DFT results

compound & space group & system & experiment & method & remark & result \\
\hline
BaCa$_{2}$Sb$_{2}$ & P$\bar{3}$m1 & - & - & HSE06 & without LO-TO splitting & highest phonon wavenumber at q = 0 (without LO–TO splitting) 184 cm-1 \\
CaFeMnP$_{2}$ & I$\bar{4}$m2 & - & - & HSE06 & - & C$_{33}$ 98.78 GPa; C$_{44}$ 64.10 GPa; ν$_{VRH}$ 0.137; polycrystalline P-wave velocity 6.526 km/s; polycrystalline transverse sound velocity 4.234 km/s; elastic-constant Debye temperature T$_{D}$ 566.3 K \\
Ta4Cr & R-3m & - & - & HSE03 & without LO-TO splitting & highest phonon wavenumber at q = 0 (without LO–TO splitting) 252 cm-1 \\
Na$_{2}$Fe$_{2}$OTe$_{2}$ & I4/mmm & - & - & PBEsol & - & DOS near E$_{F}$ (about ±0.2 eV) 0.639 states/eV per atom; spin polarization near E$_{F}$ -28.18 %; Hill shear modulus 18.65 GPa; polycrystalline Young's modulus (Hill) 49.12 GPa; C$_{11}$ 78.47 GPa; C$_{12}$ 53.70 GPa \\
potassium cesium antimonide (CsK$_{2}$Sb) & Fm$\bar{3}$m & (001) plane strained biaxially by -1% & unstrained CsK2Sb (Fm-3m): band gap = 1.0 eV & PBEsol & - & computed E$_{g}$ (direct) 1.097 eV \\
In$_{2}$Ga$_{2}$AsSb$_{3}$ & P3m1 & - & - & PET-MAD-S 1.6 (machine-learned potential) & without LO-TO splitting & highest phonon wavenumber at q = 0 (without LO–TO splitting) 225 cm-1 \\
YCu$_{3}$Al$_{2}$ & Cmmm & - & - & LDA & doubtful: it includes the strain energy of another functional's geometry & formation energy -0.43 eV per atom \\
CaLu$_{2}$O$_{4}$ & Fd$\bar{3}$m & - & - & TASK & - & effective mass of electrons 0.68 mₑ \\